DFT results

| Crystal | Space group | Case | Functional | Remark | Result |
|---|---|---|---|---|---|
| VHf2S3Se3 | P3m1 | - | LDA (VWN) | - | D(E) averaged from about 0.2 eV below to about 0.2 eV above EF 0.251 states/eV per atom; degree of spin polarisation around EF 70.42 %; largest on-site spin moment 1.139 Bohr magnetons |
| NbPdS2 | R-3m | - | AM05 | - | D(E) averaged from about 0.2 eV below to about 0.2 eV above EF 0.298 states/eV per atom; mean Fermi velocity ⟨vF⟩ 4.985 10⁵ m/s |
| RhPdCuAl | F-43m | at 12 GPa | DFT (PBEsol) | - | D(E) averaged from about 0.2 eV below to about 0.2 eV above EF 0.269 states/eV per atom; mean Fermi velocity ⟨vF⟩ 6.373 10⁵ m/s |
| TaCo2P2 | P-3m1 | - | hybrid DFT (HSE06) | - | D(E) averaged from about 0.2 eV below to about 0.2 eV above EF 0.367 states/eV per atom |
| AlCNb2 | R3m | - | HSE12 | - | D(E) averaged from about 0.2 eV below to about 0.2 eV above EF 0.300 states/eV per atom; mean Fermi velocity ⟨vF⟩ 6.376 10⁵ m/s |
| D022 tantalum trialuminide | - | (001) plane strained biaxially by +2% | HISS+SOC | - | D(E) averaged from about 0.2 eV below to about 0.2 eV above EF 0.102 states/eV per atom; strain energy 13.40 meV/atom; average in-plane stress (σxx + σyy)/2 (tensile > 0) 6.617 GPa |
| Ge2Pb3Si | P3m1 | - | PBEsol+D3(BJ) | - | D(E) averaged from about 0.2 eV below to about 0.2 eV above EF 0.129 states/eV per atom |
| V2Si | I4/mcm | - | DFT (r2SCAN) | - | D(E) averaged from about 0.2 eV below to about 0.2 eV above EF 1.017 states/eV per atom |
| Au2SnSTe2 | P3m1 | - | optB88-vdW | - | D(E) averaged from about 0.2 eV below to about 0.2 eV above EF 0.554 states/eV per atom |
| CSiSn | Cm | - | DFT (r2SCAN) | - | D(E) averaged from about 0.2 eV below to about 0.2 eV above EF 0.244 states/eV per atom |
| FeNi2Te4 | C2/m | (001) plane strained biaxially by +1% | DFT (PBEsol) | - | D(E) averaged from about 0.2 eV below to about 0.2 eV above EF 0.835 states/eV per atom; strain energy 2.159 meV/atom; average in-plane stress (σxx + σyy)/2 (tensile > 0) 1.775 GPa |
| Hf2PtV | Fm-3m | - | DFT (r2SCAN) | - | D(E) averaged from about 0.2 eV below to about 0.2 eV above EF 0.944 states/eV per atom; mean Fermi velocity ⟨vF⟩ 2.937 10⁵ m/s; degree of spin polarisation around EF -28.54 %; largest on-site spin moment 1.795 Bohr magnetons; ħω_p (directional average) 3.848 eV; directionally averaged resistivity–mean free path product 11.37 10⁻¹⁶ Ω m² |
| Cu3Sr | R-3m | - | DFT-LDA | - | D(E) averaged from about 0.2 eV below to about 0.2 eV above EF 0.401 states/eV per atom; mean Fermi velocity ⟨vF⟩ 6.408 10⁵ m/s |
| Fe2MnNi3 | P4/mmm | - | MS1 | - | D(E) averaged from about 0.2 eV below to about 0.2 eV above EF 0.671 states/eV per atom; degree of spin polarisation around EF -60.54 %; largest on-site spin moment 3.683 Bohr magnetons |
| Al2B6Ga | R-3m | - | DFT (PBEsol) | - | D(E) averaged from about 0.2 eV below to about 0.2 eV above EF 0.128 states/eV per atom |
| Cr3MoNb2 | R-3m | (0001) plane strained biaxially by +1% | DFT-LDA | - | D(E) averaged from about 0.2 eV below to about 0.2 eV above EF 1.276 states/eV per atom |
| AlNi2 | Cmc21 | - | optB86b-vdW | - | D(E) averaged from about 0.2 eV below to about 0.2 eV above EF 0.743 states/eV per atom |
| famatinite Cu3SbS4 | I-42m | +2.4% biaxial strain in the (100) plane, other dimensions held | TM | - | D(E) averaged from about 0.2 eV below to about 0.2 eV above EF 0.219 states/eV per atom |
| AgNi7 | Fm-3m | - | PBEsol+SOC | doubtful | D(E) averaged from about 0.2 eV below to about 0.2 eV above EF 1.534 states/eV per atom |
| AsI4La4P | C2/m | - | rev-vdW-DF2 | - | D(E) averaged from about 0.2 eV below to about 0.2 eV above EF 0.331 states/eV per atom |
| InTl2 | I4/mmm | - | DFT (PBEsol) | - | D(E) averaged from about 0.2 eV below to about 0.2 eV above EF 0.444 states/eV per atom; mean Fermi velocity ⟨vF⟩ 9.641 10⁵ m/s |
| ordered VW0.5Mo0.5 | Fm-3m | - | DFT (PBEsol) | - | D(E) averaged from about 0.2 eV below to about 0.2 eV above EF 0.719 states/eV per atom; mean Fermi velocity ⟨vF⟩ 6.266 10⁵ m/s |
| Ag2GeTe3 | Imm2 | constrained to the Ag2SiTe3 lattice | DFT (r2SCAN) | - | D(E) averaged from about 0.2 eV below to about 0.2 eV above EF 0.167 states/eV per atom |
| ordered PdGe0.5Si0.5 | Pmc21 | constrained to the Ni2GeSi lattice | hybrid DFT (HSE06) | - | D(E) averaged from about 0.2 eV below to about 0.2 eV above EF 0.193 states/eV per atom |